Calculated properties

Task: estimate the LAK on r²SCAN geometries result for a Zn atom (bonded to 4 O; 3.15 Å from the defect) at interstitial H (charge -1; as H on metal; nearest metals Zn at 1.7 Å, Ga at 1.8 Å, Zn at 3.1 Å, Zn at 3.2 Å and Ga at 3.2 Å) in Ga-Zn-O in the amorphous phase (Ga:Zn at. ratio 1:1) (remark: such values missed their lab check; a learned potential made the glass; usually not the lowest form at this charge; the sign means little, as η is near 1).
Answer: ⁶⁷Zn quadrupole coupling constant (C_Q) 25.1 MHz

Q: What does r2SCAN meta-GGA give for a Zn atom (bonded to 4 O; 3.19 Å from the defect) at an O vacancy (charge 0; the missing O was bonded to 4 Zn; nearest metals Zn at 1.7 Å, Zn at 1.8 Å, Zn at 1.9 Å, Zn at 2.1 Å and Zn at 3.2 Å) in In-Zn-O in the amorphous phase (In:Zn at. ratio 1:5) (remark: such values missed their lab check; a learned potential made the glass; it may ionize in a larger cell)?
A: The ⁶⁷Zn quadrupole coupling constant (C_Q) is 11.5 MHz and the η_Q is 0.56.

Task: estimate the HSE06 on r²SCAN geometries result for a Zn atom (bonded to 3 O; to 4 O without the defect; 2.67 Å from the defect) at an O vacancy holding one H (charge +1; as H on metal; the missing O was bonded to 4 Zn; nearest metals Zn at 1.9 Å, Zn at 2.0 Å, Zn at 2.1 Å, Zn at 2.7 Å and Zn at 3.4 Å) in In-Zn-O in the amorphous phase (In:Zn at. ratio 1:3) (remark: such values missed their lab check; a learned potential made the glass; the sign means little, as η is near 1).
Answer: ⁶⁷Zn quadrupole coupling constant (C_Q) -53.8 MHz

Task: estimate the r2SCAN meta-GGA result for a Zn atom (bonded to 3 O and 1 H; to 4 O without the defect; 1.94 Å from the defect) at an O vacancy holding one H (charge -1; as H on metal; the missing O was bonded to 1 Ga and 3 Zn; nearest metals Ga at 1.8 Å, Zn at 2.1 Å, Zn at 2.2 Å, Zn at 2.8 Å and Zn at 3.2 Å) in Ga-Zn-O in the amorphous phase (Ga:Zn at. ratio 1:2) (remark: such values missed their lab check; a learned potential made the glass; metals trap two of the electrons, and in HSE06 such forms are almost never as stable as charge +1).
Answer: ⁶⁷Zn quadrupole coupling constant (C_Q) 37.6 MHz and η_Q 0.68